Q: What does HSE06 give for TaTlS3 (space group P63mc, hexagonal)?
A: The magnetization M is 0.00 μB/atom.

Task: estimate the r²SCAN+rVV10 result for Cu3MnBaGe3 (space group P4/nmm, tetragonal).
Answer: mass per unit volume 6.84 g/cc, signed distance to the hull of all other phases (positive above) 95 meV atom⁻¹, atomization energy per atom 3.99 eV atom⁻¹ and density of states at the Fermi energy 0.34 per eV per atom

Task: estimate the r²SCAN result for Ba4CuO5 (space group Immm).
Answer: magnetization M 0.00 μB/atom

Task: estimate the r²SCAN result for EuHfB2O6 (space group R-3, rhombohedral).
Answer: mass per unit volume 6.15 g/cc, signed distance to the hull of all other phases (positive above) -9 meV atom⁻¹ and atomization energy per atom 6.96 eV atom⁻¹

Q: What does r²SCAN give for RhNiCo6H2 (space group Fm-3m, cubic)?
A: The E_form is 0.11 eV atom⁻¹.

Q: What does r²SCANh give for VNbCrO6 (space group Pna21, orthorhombic)?
A: The energy gap at the r²SCANh level is 1.80 eV and the difference between the direct and fundamental band gaps (r2SCANh) is 0.10 eV.

Task: estimate the r²SCAN result for minrecordite CaZnC2O6.
Answer: magnetization M 0.00 μB/atom

Task: estimate the vdW-DF3-opt2 result for Au3AgO4 (space group P-1, triclinic).
Answer: E_form -0.19 eV atom⁻¹